DFT results

1. Ca2Ru2BP2 (space group C2/m): r2SCAN meta-GGA G 45.8 GPa, Young's modulus 118 GPa, Poisson's ratio 0.29, ρ_calc 4.74 g cm⁻³, modulus of hydrostatic compression 90.2 GPa, elastic anisotropy (universal index) 0.71
2. O5 Si2 Sr1 (space group #64): r2SCAN meta-GGA G 82.5 GPa, Young's modulus 206 GPa, Poisson's ratio 0.25, ρ_calc 4.53 g cm⁻³, modulus of hydrostatic compression 128 GPa, elastic anisotropy (universal index) 1.4
3. Ba4NiRhZn2 (space group P-6m2): r²SCAN+rVV10 G 5.5 GPa, Young's modulus 15.3 GPa, Poisson's ratio 0.38, ρ_calc 4.91 g cm⁻³, modulus of hydrostatic compression 19.2 GPa, elastic anisotropy (universal index) 4.9
4. MgTi2O5 (space group C2/c): r2SCAN meta-GGA G 89.0 GPa, Young's modulus 229 GPa, Poisson's ratio 0.28, ρ_calc 3.95 g cm⁻³, modulus of hydrostatic compression 176 GPa, elastic anisotropy (universal index) 0.23; vs experiment: MgTi2O5 (Cmcm): Young's modulus = 250 GPa (298 K), density = 3.66 g/cm³ (theoretical full density); MgTi2O5 (karrooite, pseudobrookite type, Cmcm): bulk modulus = 165 GPa (ordered cations, isothermal, K' fixed at 4, high-pressure X-ray diffraction)